[DFT (PBEsol)] Y₅Ge₃ (P6₃/mcm, #193), Bi_{Y} (8-fold site), 1 in 20: ΔE_sub = 1.53 eV
[DFT (r2SCAN)] NbW₃S₅Te₃ (P3m1, #156), Sb_{Te} (site 1 of 3), 1 in 12 (remark: doubtful: it includes the strain energy of another functional's geometry): ΔE_sub = 1.07 eV
[BLYP] Ba₂AgO₆I (R3̄, #148), Br_{I}, 1 in 4: ΔE_sub = 2.60 eV
[r2SCAN+rVV10] Hf2TaS5Te (P1), Se substituting for S (site 2 of 5), 1 in 20 (remark: doubtful: it includes the strain energy of another functional's geometry): ΔE_sub = 0.36 eV
[hybrid DFT (HSE06)] YSc2Pd4In (R-3m), Gd substituting for Y, 1 in 4: ΔE_sub = 0.35 eV
[MACE-MPA-0 (machine-learned potential)] La₂AgCu (Pmn2₁, #31), Pt_{Ag}, 1 in 8: ΔE_sub = -2.12 eV
[DFT (r2SCAN)] Pd₂B (Pnnm, #58), Mo_{Pd}, 1 in 16: ΔE_sub = 1.68 eV
[hybrid DFT (HSE06)] ZrS (I4₁md, #109), Ti_{Zr}, 1 in 18: ΔE_sub = 0.65 eV